{"formula": "reaction Mo(PhEt)* → Mo(cyclo[C(CHCH3)CHCHCHCHCH])* + H* on Mo(321)", "case": "PhEt: ethylbenzene", "xc": "optB88-vdW//rev-vdW-DF2", "remark": "the same calculation in rev-vdW-DF2 missed its lab check; the barrier may be too low, as DFT didn't follow the whole path", "intrinsic activation energy of the surface step, from the adsorbed reactant [eV]": 0.27}
{"formula": "gas-phase dissociation SiMe3(OMe) → SiMe3 + OCH3", "xc": "CCSD(T)//ωB97X-D3(BJ)", "remark": "not checked against measurements", "ΔE_diss(0 K) [eV]": 5.11}
{"formula": "a single Mo adatom on Si(100)-(2×1), with one H on each dimer atom", "xc": "r2SCAN+rVV10", "remark": "this method missed its lab check on barriers; the search for paths was incomplete; the adatom is metastable, as it's lower once it enters or rearranges the surface; it may sink or react before it hops; a saddle lies slightly off the traced path; it lies within the top layers, so is no ordinary adatom; it has partly or wholly broken a bond of the surface; assumes that the spin changes freely along the path", "adatom migration barrier for hopping in the second most favourable direction [eV]": 1.196}
{"formula": "beta-trisilicon tetranitride", "case": "point defect C(i), charge 0, spin 1, about Cs symmetry, nucleus: Si with 4 N at 1.72 to 1.74 Å, 3.3 Å from the atom with the most spin, mean of 2 alike", "xc": "HSE06", "remark": "the isotropic part lacks core polarization", "²⁹Si a_iso [MHz]": -3.08, "anisotropic ²⁹Si hyperfine constant b (A∥ = a + 2b) [MHz]": -0.47}
{"formula": "gaseous B(iPr)Cl2⁻", "case": "doublet, anion of: dichloro(isopropyl)borane", "xc": "ωB97X-D3(BJ)", "center-to-ligand B-C separation [Å]": 1.610, "center-to-ligand B-Cl separation [Å]": 1.874, "C-B-Cl bond angle (min.) [°]": 113, "largest ∠C–B–Cl [°]": 114, "bond angle ∠(Cl–B–Cl) [°]": 111}
{"formula": "p(2×2) asymmetric-dimer reconstruction of clean Ge(100)", "case": "B atom (in BCl2; bonded to 2 Cl, and to Ge of the surface) of reacted BCl3 (split into BCl2 (on Ge) and Cl (on Ge)), at a coverage of 0.78/nm²", "xc": "r2SCAN ΔSCF on r2SCAN+rVV10 geometries", "remark": "not checked against measurements; other products may be lower", "B 1s CLS in the initial-state approximation, relative to B bonded to 3 Cl in an isolated BCl3 molecule [eV]": -1.04}
{"formula": "dicopper antimonide", "sg": "P4/nmm, tetragonal", "case": "(100)-oriented single crystal, current in the (100) plane at 90° to [010], completely diffuse boundary scattering at the surfaces", "xc": "r2SCAN + a Boltzmann size-effect model", "remark": "not checked against measurements; its bulk resistivity comes from a calculation that missed its lab check", "ρ_film (5 nm, 295 K) [μΩ·cm]": 26.8, "ρ_film (10 nm, 295 K) [μΩ·cm]": 19.3, "ρ_film (20 nm, 295 K) [μΩ·cm]": 15.2}
{"formula": "aqueous Si–Si hydrolysis of the silicon model cluster Si(OH)3–SiH3", "case": "1 further explicit water, in pure water, associative path", "xc": "PBE0-D3(BJ)/SMD//B3LYP-D4", "remark": "this method missed its lab check; the change with temperature is unreliable", "log10 of the Eyring rate constant per bond (s⁻¹) in pure water at 80 °C": -5.0, "log10 of the Eyring rate constant per bond (s⁻¹) in pure water at 160 °C": -2.9}
{"formula": "amorphous InGaZnO4 of low density (4.75 g/cm³)", "case": "Zn atom (bonded to 4 O; 3.07 Å from the defect) at an O vacancy holding two H (charge 0; as two H on metals; the missing O was bonded to 1 In, 1 Ga and 1 Zn; nearest metals Ga at 2.0 Å, Zn at 2.2 Å, In at 2.2 Å, Ga at 3.0 Å and Zn at 3.7 Å)", "xc": "HSE06 on r2SCAN geometries", "remark": "such values missed their lab check; a learned potential made the glass", "zinc-67 quadrupolar coupling C_Q [MHz]": 28.7}
{"formula": "surface reaction cyclo[CH2CH2CH2CH2CH2CH2CH2CH2](ads) → cyclo[CH2CH2CH2CH2CH2CH2CH2CH](ads) + H(ads) on Ir(211)", "xc": "rev-vdW-DF2", "remark": "this method missed its lab check", "intrinsic activation energy of the surface step, from the adsorbed reactant [eV]": 0.31, "transition-state energy referenced to the vapor-phase reactant [eV]": -0.67}
{"formula": "gas-phase reaction [AlCl2(NH2)]2 → 2 AlCl2(NH2)", "xc": "r2SCAN-D4//PBE0-D3(BJ)", "remark": "not checked against measurements", "298 K dissociation enthalpy [kJ/mol]": 280.3}
{"formula": "In-Ga-Zn oxide (amorphous, 1:3:2 metal atomic ratio)", "case": "O atom (bonded to 1 In, 1 Ga and 1 Zn at 1.83 to 2.06 Å), non-defective cell, melt-quench realization 3", "xc": "r²SCAN", "remark": "such values missed their lab check; a learned potential made the glass", "¹⁷O quadrupolar coupling constant C_Q [MHz]": 4.73, "EFG asymmetry parameter η": 0.65}
{"formula": "a Ga dangling bond (backed by three As) near the interface of HfO2 on GaAs(110)", "case": "1.0 Å into the GaAs from interface 1, the upper (110) face of GaAs against HfO2, total charge 0, reaction: Ga• + H2 → Ga-H + H", "xc": "HSE06 + transition-state theory with a kT/h prefactor", "remark": "one path at one site in one model; the H2 is bound to the site; the released atom ends up bonded, not free; an end point may not be fully relaxed; the products have a lower arrangement; not checked against measurements", "log10(k_reverse [s⁻¹]) at 125 °C, incl. ZPE": 8.3, "log10(k_reverse [s⁻¹]) at 400 °C, incl. ZPE": 10.4}
{"formula": "amorphous InZnO_x (In/Zn = 1/5)", "case": "Zn atom (bonded to 4 O at 1.91 to 1.98 Å) (the lower in coupling of 2 such), non-defective cell, melt-quench realization 2", "xc": "LAK on r2SCAN geometries", "remark": "such values missed their lab check; a learned potential made the glass", "zinc-67 quadrupolar coupling C_Q [MHz]": 12.9}
{"formula": "CHOH* → COH* + H* on Ni/Si-terminated NiSi(111)", "xc": "harmonic transition-state theory on r2SCAN+rVV10//rev-vdW-DF2", "remark": "the same calculation in rev-vdW-DF2 missed its lab check on barriers", "log10 k_f(200 °C) in s⁻¹": 2.9, "log10 k_f(300 °C) in s⁻¹": 4.8, "log10 k_f(400 °C) in s⁻¹": 6.1, "log10(k_rev/s⁻¹) at 300 °C, per site at unit coverages": 5.3}
{"formula": "one H2 molecule on free-standing monolayer 1H-MoS2 with one Mo vacancy", "case": "physisorbed", "xc": "r2SCAN+rVV10", "remark": "the molecule can also react with the sheet", "maximum atomic displacement Δr_max within the membrane [Å]": 0.01, "total m_spin [Bohr magnetons]": 0.00}